First-principles data

r2SCAN predicts that BaMn2S5Y (space group P4/mmm, tetragonal) has an unscreened plasma energy of the conduction electrons of 2.55 eV, a smallest eigenvalue of the unscreened plasma frequency tensor of 0.13 eV, an energy of the lowest plasmon mode of 1.10 eV, an interband absorption edge of 1.77 eV, a transparency bandwidth above the plasmon resonance of 0.68 eV and a solar absorptance of an opaque sample of 72 %.
r2SCAN predicts that Cr2V2W3 (space group R-3m, rhombohedral) has a V_zz at the V nucleus of 0.53 ×10²¹ V/m², an EFG asymmetry (V) of 0.00, a modulus of the vanadium nuclear quadrupole coupling e²Qq/h of 0.671 MHz, a maximum vanadium nuclear quadrupole resonance (NQR) frequency of 0.144 MHz, a V_zz at the Cr nucleus of 0.57 ×10²¹ V/m² and an EFG asymmetry (Cr) of 0.00.